DFT results

a-GeS₂, one CH4 molecule, at one cell's bottleneck, in a ring of 12 Ge and 12 S atoms, centred 2.61 Å from the nearest atom of the undisturbed glass, closest contact H to S 2.55 Å, at the transition state; r2SCAN+rVV10 (remark: a learned potential made the glass); q_Bader(molecule): -0.02 e; longest intramolecular bond length: 1.093 Å; largest single-atom displacement of the glass network: 0.56 Å; distortion energy of the glass matrix: 0.25 eV
beta-Si₃N₄, Al–vacancy complex (Al_Si–V_N), 3-coordinate N site, mean N–Si bond length 1.73 Å, spin-only moments 0 μB (charge 0) and 1 μB (charge -1); HSE06 hybrid DFT (remark: such values missed their lab check); emission linewidth at 0 K for electron capture by the 0 charge state: 0.56 eV; full width at half maximum of the emission band at 0 K for hole capture at charge -1: 0.55 eV
amorphous mixed oxide of indium, gallium and zinc in the atomic proportions 4:1:1, In atom (bonded to 6 O; 3.26 Å from the defect) at interstitial H (charge -1; as a hydroxyl; nearest metals Zn at 2.4 Å, In at 2.6 Å, In at 2.7 Å, In at 3.0 Å and In at 3.3 Å); r2SCAN meta-GGA (remark: such values missed their lab check, which had only other elements; a learned potential made the glass; metals trap two of the electrons, and in HSE06 such forms are almost never as stable as charge +1; includes a lasting rearrangement of the glass); C_Q(¹¹⁵In): -230 MHz; quadrupolar asymmetry: 0.56
amorphous InGaZnO4 (cooled at 3 K/ps), In atom (bonded to 5 O; 2.62 Å from the defect) (the lower in coupling of 2 such) at interstitial H (charge +1; as a hydroxyl; nearest metals In at 2.6 Å, In at 2.6 Å, In at 2.6 Å, Zn at 2.7 Å and Zn at 3.0 Å); HSE06 on r2SCAN geometries (remark: such values missed their lab check, which had only other elements; a learned potential made the glass); C_Q(¹¹⁵In): -226 MHz
zinc blende Si₀.₅Ge₀.₅, vanadium interstitial, an ordered alloy, charge 0, spin 1/2, about C3v symmetry, nucleus: V with 4 Si at 2.42 to 2.53 Å and 6 Ge at 2.78 to 2.85 Å, part of the defect and with the most spin; PBEsol on HSE06 geometries (remark: not checked against measurements; the ground state is unsure); ⁵¹V quadrupolar coupling constant: -1.54 MHz
indium zinc oxide (amorphous, 1 In per 5 Zn), Zn atom (bonded to 4 O; 3.50 Å from the defect) at an O vacancy holding two H (charge +2; as one H on metal and a hydroxyl; the missing O was bonded to 2 In and 2 Zn; nearest metals Zn at 1.8 Å, In at 2.4 Å, In at 2.4 Å, Zn at 2.8 Å and Zn at 3.6 Å); LAK on r2SCAN geometries (remark: such values missed their lab check; a learned potential made the glass); ⁶⁷Zn quadrupole coupling C_Q (eQV_zz/h): 14.5 MHz
bare Mo(110), loss peak (mostly the antisymmetric deformation of CH3 bonded to N) in the infrared difference spectrum (after less before, reacting groups only, field normal to the surface, 20 cm-1 line width) of the step NMe2* → NMe* + CH3* (earlier: NMe2 is adsorbed alone), 1.1 nm² cell; r2SCAN+rVV10 (remark: not checked against measurements; the product may have lower forms); IR intensity loss per cell (equivalent single line of the same peak height): 8.6 km/mol
hydrogen-terminated 4H-SiC(0001) with one Si-H bond per top-layer Si atom, etch step (*C)3Si• + CH3Cl(g) → (*C)3SiCl + CH3(g) (the dangling bond taking Cl from CH3Cl), 0.98 nm² supercell; rev-vdW-DF2//r2SCAN+rVV10 (remark: not checked against measurements; on the hexagonally stacked one of this polytype's two terraces); binding energy of the reactant to the surface (negative if bound): -0.21 eV; net energy change from isolated reactants to isolated products: -0.94 eV; relative energy of the adsorbed product state (separated reactants = 0): -1.04 eV; energy required to desorb the volatile reaction product: 0.10 eV
HfO₂ on SiO₂ (both amorphous), O atom (bonded to 2 Si at 1.67 to 1.68 Å and 1 Hf at 2.38 Å; 2.6 Å from the defect's centre; 1.5 Å into the amorphous SiO2 from the interface) at interstitial H (charge -1; 1.8 Å into the amorphous SiO2 from the interface) in a stack; r2SCAN ΔSCF on HSE06 geometries (remark: atoms' shifts narrowly missed their lab check; one small model of the interface; includes this model's interface dipole); O 1s core-level shift with respect to the mean binding energy in the interior of a-HfO₂ without the defect: 1.60 eV
Al(C₂H₅)F adsorbed on the (100) facet of NiAl with Al as the terminating layer; optB88-vdW//rev-vdW-DF2 (remark: the same calculation in rev-vdW-DF2 missed its lab check); E_f (vs. Al(s), CH₄(g), HF(g), H₂(g)): -1.84 eV
pristine InP (110) facet, surface P atom (bonded to 3 In, and to C of the adsorbate; 0.3 Å below the adsorbate-free surface's top heavy atom) beside reacted InMe3 (split into C2H6In (on In and P) and CH3 (on P)), θ = 0.68 nm⁻²; r2SCAN+rVV10 (remark: other products may be lower); minimum bond distance r_min(P–In): 2.54 Å; distance from P to its farthest bonded In neighbor: 2.69 Å; d(P–C_ads): 1.86 Å
BN (space group F4̄3m), C–O complex (C_B–O_N), charge -1, spin 1/2, about Cs symmetry, nucleus: B with 4 N at 1.52 to 1.59 Å, 2.11 Å from the atom with the most spin, mean of 2 alike; r2SCAN on HSE06 geometries; e²qQ/h for ¹¹B: 0.33 MHz; atomic spin population (Voronoi partitioning): 0.013 electrons